Simulation summary

Sc at the In position (ScIn) in IGZO (#160) (charge-neutral defect, ordered configuration, averaged over crystal directions) was studied in r²SCAN + T-matrix and Boltzmann transport (remark: this method missed its lab check; the real, disordered material conducts heat much less well), where its threshold defect concentration (lowering the lattice thermal conductivity at 300 K by 10%) equals 2.3e+20 cm⁻³.
Within ωB97M-V//ωB97X-D3(BJ), gaseous SOCl⁺ (cation of: chlorooxosulfur) is found to have a ground-state spin multiplicity of 1.
Within DFT (r2SCAN), C at the O position (CO) in quartz (silicon(IV) oxide) (#154) (lowest-energy configuration for each charge state) (remark: not checked against measurements) is found to have a lowest principal value of the elastic dipole (positive if it expands the crystal) (charge -2, Fermi level at the valence band top) of -3.1 eV, a middle principal value of the elastic dipole (positive if it expands the crystal) (charge -2, Fermi level at the valence band top) of 1.6 eV and a highest principal value of the elastic dipole (positive if it expands the crystal) (charge -2, Fermi level at the valence band top) of 5.1 eV.
The removal of one surface atom as TiCl4(g) on HCl-treated TiO2 anatase (101) (bare before treatment, 7.8 HCl/nm² adsorbed) (cell area 1.16 nm²) was studied in HSE06//r²SCAN+rVV10 (remark: not checked against measurements; an upper bound), where its removal energy (at the easiest site found, with any ligands taken from the surface) equals 0.74 eV.